| crystal | space group | system | observed | method | remark | result |
|---|---|---|---|---|---|---|
| rocksalt titanium carbide | Fm-3m | cobalt dopant on a titanium site | - | DFT (PBEsol) | not checked against measurements | relaxation volume -3.8 Å^3; strain derivative of the formation energy under tensile biaxial strain in the (001) plane 99 meV/%; formation energy change per unit tensile strain under [100] uniaxial stress 40 meV/% |
| atomic C adsorbed on Si-terminated CoSi2(111) precovered with 16.1 Si per nm² | - | 1.12 nm² cell | - | rev-vdW-DF2 | this method missed its lab check on clean surfaces; the surface itself rearranges | formation energy ΔE_f with respect to gaseous CH4 and H2 2.77 eV; adsorption energy relative to that on the clean surface (positive = destabilized) -0.06 eV |
| OsAl | Pm-3m | chlorine hopping between interstitial positions, in 1 bar HCl + 1 bar H2, dilute limit assumed, compound phases excluded | - | RPBE + harmonic transition-state theory on rescaled r²SCAN geometries and vibrations | not checked against measurements; the small cell strains the saddle, raising its energy; the barrier differs much at the rougher settings that chose the path | log10 permeability in atoms/(m·s) at 100 °C -89.3; log10 permeability in atoms/(m·s) at 400 °C -41.8; log10 permeability in atoms/(m·s) at 800 °C -19.7 |
| free-standing (100) slab of nonpolar orthorhombic (Pbcn) HfO2 with 8 cation layers | - | pristine surface, indexed using lattice parameters 4.9, 5.7 and 5.2 Å | - | r²SCAN+rVV10 | not checked against measurements | out-of-plane distance between metal-ion layers 1 and 2, numbered from each free surface and averaged over the two 2.435 Å; out-of-plane distance between metal-ion layers 2 and 3, numbered from each free surface and averaged over the two 2.458 Å; out-of-plane distance between metal-ion layers 3 and 4, numbered from each free surface and averaged over the two 2.453 Å; out-of-plane distance between metal-ion layers 4 and 5, numbered from each free surface and averaged over the two 2.455 Å |
| single O vacancy in the near-interface region of an amorphous Al2O3/(-201)-oriented β-Ga2O3 structure | - | within a-Al2O3, 5.4 Å beyond interface 2, first shell of 3 Al | - | TASK | one site in one model; a metastable level in HSE06; not converged with the cell's size; the same calculation in HSE06 missed its lab check | thermodynamic transition level ε(+1/0) relative to the β-Ga2O3 VBM 2.91 eV |
| reaction Zn(iPr-amd)(C2H5)* → Zn(C2H5)* + iPr-amd* on Co(0001) | - | iPr-amd: N,N'-diisopropylacetamidinate | - | harmonic transition-state theory on r²SCAN+rVV10//rev-vdW-DF2 | the same calculation in rev-vdW-DF2 missed its lab check on barriers | log10(k_f/s⁻¹) at 200 °C 10.5; log10(k_f/s⁻¹) at 300 °C 10.7; log10(k_f/s⁻¹) at 400 °C 10.9; lg(k_rev/s⁻¹) at 300 °C, site-normalised, unit coverages 7.0; log10 γ at 300 °C, γ = reaction probability per gas-surface collision 0.0 |
| defect-free Zn-O bonding site near the interface of an a-SiO2 film on a-InGaZnO4 (model 2) | - | 0.1 Å into the amorphous SiO2 from interface 1, total charge 0, reaction: Zn-O + H2O → Zn-OH + H-O | - | r²SCAN + transition-state theory with a kT/h prefactor | one path at one site in one model; not checked against measurements | base-10 logarithm of the reverse rate constant (s⁻¹) including zero-point energy at 125 °C 5.3; base-10 logarithm of the reverse rate constant (s⁻¹) including zero-point energy at 400 °C 8.6 |
| (O2)_i in low-density a-InGaZnO4 (ρ = 5.24 g cm⁻³) | - | charge -2, as a peroxide ion, with O bonded to Ga at 1.93 Å, Zn at 2.10 Å, and O bonded to Zn at 2.02 Å, Ga at 2.06 Å | - | r2SCAN meta-GGA | a learned potential made the glass | O–O bond distance 1.471 Å; maximum harmonic wavenumber ν̃_max of the defect atoms, host held fixed 888 cm-1; mean Bader atomic charge Q_B of the specified O atoms -0.72 e |
| dissociative electron capture by gaseous CF3CH2OCF2CHF2 to give CHF2CFOCH2CF3 + F⁻ | - | parent molecule: 1,1,2,2-tetrafluoroethyl 2,2,2-trifluoroethyl ether | - | ωB97M-V//ωB97X-D3(BJ) | not checked against measurements | thermochemical threshold E_th(0 K) 1.93 eV |
| gas-phase dissociation HfCpH2 → HfCpH + H | - | - | - | B2GP-PLYP-D3(BJ)//ωB97X-D3(BJ) | not checked against measurements; a ground state's spin is unsure; a structure keeps a stray imaginary mode | dissociation energy at 0 K 3.09 eV |
| SiO2 on the polar faces of 4H-SiC | - | Si atom (bonded to 1 O at 1.64 Å and 3 C at 1.88 to 1.90 Å; 4.1 Å from the defect's centre; 0.7 Å into the 4H-SiC from the interface at the Si face (0001) of 4H-SiC) at interstitial H (charge +1; 4.5 Å into the 4H-SiC from the interface at the Si face (0001) of 4H-SiC) in a stack | - | HSE06 hybrid DFT | one small model of the interface | ground-state IAO charge of Si 1.27 e |
| alpha-silicon nitride | - | calcium dopant on a silicon site, Wyckoff 6c, CN = 4 (N), d_avg = 1.74 Å | - | HSE06 hybrid DFT | a charge may not be stable; the host's gap may be too narrow | (1-/2-) CTL above the VBM 2.70 eV; (1-/2-) CTL below the CBM 3.43 eV |
| gas-phase reaction Mg(SMe)2 → Mg(SMe) + SMe | - | - | - | a collision-limit estimate on ωB97M-V//PBE0-D3(BJ) | not checked against measurements | upper-bound log10 k(p→∞) at 200 °C, with k in s⁻¹ -16.5; upper-bound log10 k(p→∞) at 300 °C, with k in s⁻¹ -10.4; upper-bound log10 k(p→∞) at 400 °C, with k in s⁻¹ -6.1 |
| freestanding Hf0.5Zr0.5O2 membrane with (001) faces and 6 cation layers, derived from the monoclinic P21/c polymorph | - | layered Hf/Zr ordering, 2 adsorbed HF per face, 27 Å² surface cell | - | LDA on r²SCAN+rVV10 geometries | not checked against measurements; sensitive to the arrangement of H | magnitude of the vacuum-level offset between the two faces 1.14 eV |
| bare Si(100) slab with buckled Si–Si dimers in p(2×2) periodicity | - | BCl3 adsorbed, supercell area of 1.18 nm² | - | transition-state theory on r²SCAN+rVV10 | - | Arrhenius activation energy of molecular desorption at 250 °C 0.90 eV; log10 A (s⁻¹), molecular desorption, 250 °C 16.4; log10 of the first-order rate constant for molecular desorption in s⁻¹ at 150 °C 5.6; log10 of the first-order rate constant for molecular desorption in s⁻¹ at 250 °C 7.7; log10 of the first-order rate constant for molecular desorption in s⁻¹ at 350 °C 9.1; log10 of the first-order rate constant for molecular desorption in s⁻¹ at 450 °C 10.0 |
| perovskite BaTiO3:Ca (7 Ca_Ba per 8 f.u.) | - | quasi-random site occupation (one cell), zero-stress geometry | - | DFT (PBEsol) | not checked against measurements | energy with respect to 0.125 BaTiO3 + 0.875 CaTiO3 in their perovskite phases 81 meV per formula unit |
| Ru (ruthenium) | P6_3/mmc | (10-12) facet, vicinal, unreconstructed, terrace plane: (10-11), terrace termination: short d_12, edge termination: 2nd lowest PBEsol energy, min. CN: 7 (Ru) | Ru (hcp, P63/mmc): work function = 4.52 eV (photoelectric) | r²SCAN+rVV10 on rescaled PBEsol geometries | not checked against measurements; run without spin, though a magnetic state lies lower | work function φ 4.58 eV |
| an isolated pair of neutral V and Rh atoms | - | lowest electronic state found, spin-unrestricted | - | scalar-relativistic r²SCAN | - | N_α − N_β at R = 0.25 Å 0.00; N_α − N_β at R = 0.3 Å 0.00; N_α − N_β at R = 0.35 Å 0.00; N_α − N_β at R = 0.4 Å 0.00; N_α − N_β at R = 0.45 Å 0.00; N_α − N_β at R = 0.5 Å 2 |
| *Al(C2H5)Cl2 → *AlCl2 + *C2H5 on the Al-terminated (110) facet of Al3Ti | - | - | - | rev-vdW-DF2 | this method missed its lab check | activation energy from the adsorbed reactant 0.38 eV; apparent activation energy relative to the gas-phase reactant -1.45 eV |
| interface formed by the (0001) surface of hcp osmium and the (111) surface of fcc copper | - | lower crystal first, 13:16 ratio of surface cells, max. strain 1.2%, 14° between close-packed directions of adjacent crystals | - | r2SCAN meta-GGA | an idealized interface | interlayer separation d (lower Os/upper Cu) 2.28 Å; shortest Os-Cu nearest-neighbor distance across the Cu-on-Os interface 2.48 Å |
| the reaction CHCHCHCHC* → CCHCHCHC* + H* on Ir(111) | - | - | - | harmonic transition-state theory on RPBE//rev-vdW-DF2 | - | log10(k_f/s⁻¹) at 200 °C 9.4; log10(k_f/s⁻¹) at 300 °C 10.1; log10(k_f/s⁻¹) at 400 °C 10.7; lg(k_rev/s⁻¹) at 300 °C, site-normalised, unit coverages 5.7 |
| pristine MgO(100) | - | O atom (bonded to C, and to Mg of the surface) of intact adsorbed HCOOH, surface coverage 0.71 nm⁻² | - | PBEsol ΔSCF on r²SCAN+rVV10 geometries | at best metastable, as a reacted form is lower | O 1s binding energy (referenced to the vacuum level of the adsorbate-free surface, calibrated to one measured line) 535.21 eV; O 1s BE shift from the substrate signal 1.17 eV |
| LuPd2Si | Pnma | r2SCAN structure, axes c < b < a | - | HSE06 + Boltzmann transport with a constant relaxation time | the same calculation in r2SCAN missed its lab check on Hall coefficients for a constant mean free path; so anisotropic that a polycrystal's value can lie far from the mean | ordinary Hall coefficient R_0 at 295 K in a weak field parallel to a (negative for electron-like carriers) -10.5 ×10⁻¹⁰ m³/C; ordinary low-field Hall coefficient R_H for B ∥ b at 295 K (negative for electrons) -5.71 ×10⁻¹⁰ m³/C; normal Hall coefficient at 295 K in a weak magnetic field parallel to c (negative for n-type conduction) -5.66 ×10⁻¹⁰ m³/C; ordinary ⟨R_H⟩ (295 K, B → 0, orientation average) -7.30 ×10⁻¹⁰ m³/C |
| (111) face of bare platinum | - | ordered monolayer of the thiol C11H24S (R-SH → RS* + ½ H2, R = undecyl), 3.75 molecules/nm², 1 per cell | - | r²SCAN+rVV10 on rev-vdW-DF2 geometries | not checked against measurements | reaction energy per molecule relative to the uncoated surface and gas-phase molecules (negative = favorable) -2.66 eV; work function Φ of the uncoated substrate 5.83 eV |
| dissociative electron capture by gaseous PH2I to give PH2 + I⁻ | - | - | - | r²SCAN-D4//ωB97X-D3(BJ) | not checked against measurements | thermochemical threshold E_th(0 K) -0.92 eV |
| product-side complex on the gas-phase ligand-exchange pathway from HfCl4 + Zn(C2H5)2 to Hf(C2H5)Cl3 + Zn(C2H5)Cl | - | calculated as a singlet | - | PW6B95-D3(BJ)//ωB97X-D3(BJ) | not checked against measurements | enthalpy change from the free reactants at 298 K -49.6 kJ mol⁻¹ |
| gas-phase reaction YCp3 + H2O → YCp2(OH) + CpH | - | - | - | ωB97M(2)//PBE0-D3(BJ) | not checked against measurements; the saddle lies below the separated products; the barrier from the reactants' complex may be much higher | apparent enthalpy barrier of the single step at 298 K, relative to infinitely separated reactants 18.4 kJ mol⁻¹ |
| amorphous In-Ga-Zn oxide (In:Ga:Zn = 1:3:6) | - | O atom (bonded to 1 Ga and 3 Zn; 3.90 Å from the defect) at interstitial H (charge +1; as a hydroxyl; nearest metals Zn at 2.5 Å, Zn at 2.5 Å, Zn at 2.5 Å, In at 2.6 Å and Zn at 3.1 Å) | - | HSE06 on r²SCAN geometries | such values missed their lab check; a learned potential made the glass | ¹⁷O quadrupole coupling C_Q (eQV_zz/h) 4.02 MHz |
| gas-phase dissociative electron attachment e⁻ + Zn(OtBu) → Zn + OtBu⁻ | - | - | - | ωB97M-V//ωB97X-D3(BJ) | not checked against measurements | thermochemical threshold E_th(0 K) -0.56 eV |
| amorphous multicomponent oxide with In, Ga and Zn cations in a mole ratio of 4:1:1 | - | O atom (bonded to 4 In; 2.75 Å from the defect) at an O vacancy holding one H (charge -1; as H on metal; the missing O was bonded to 4 In; nearest metals In at 1.8 Å, In at 2.0 Å, In at 2.6 Å, In at 2.8 Å and In at 3.4 Å) | - | r2SCAN meta-GGA | such values missed their lab check; a learned potential made the glass; it may ionize in a larger cell; metals trap two of the electrons, and in HSE06 such forms are almost never as stable as charge +1 | ¹⁷O quadrupole coupling C_Q (eQV_zz/h) -1.71 MHz; quadrupole asymmetry parameter η 0.02 |
| methylated amorphous SiO2 (a model of SiOCH), with 2.8 Si-CH3 and 1.4 OH per nm², carrying the product of O-H* + RuCpEt(CO)2 → O-RuEt(CO)2* + CpH | - | reaction RuEt(CO)2* + H2 → RuH(CO)2* + C2H6, 1.45 nm² supercell, gas pressure 10 Pa | - | transition-state theory on ωB97M-V//r²SCAN+rVV10 | not checked against measurements; one patch of a glass that a learned potential made; the slab may have a lower form | log10 of the reverse rate constant in s⁻¹ at 250 °C 3.9; log10 k_des (k_des in s⁻¹) for the gaseous product at 250 °C 12.7; base-10 logarithm of the reactive sticking coefficient, 250 °C -1.6 |
| H/Si(001)-(2×1) with one subsurface Ge atom under the active site | - | reaction Ge2H6(g) + H* → GeH3* + GeH4(g) (exchange with a surface group; the molecule's Ge atom gives one of its own H atoms to the leaving group, and takes the surface's) at a surface Si atom, surface supercell of 2.36 nm² | - | RPBE//r²SCAN+rVV10 | not checked against measurements; the saddle covers only part of the step | activation energy with respect to the adsorbed reactant 1.31 eV; saddle-point energy relative to the separated reactants 1.69 eV; activation energy of the reverse reaction starting from the adsorbed products 1.57 eV; maximum uphill energy along the full pathway through desorption, from any state to any later one 1.69 eV |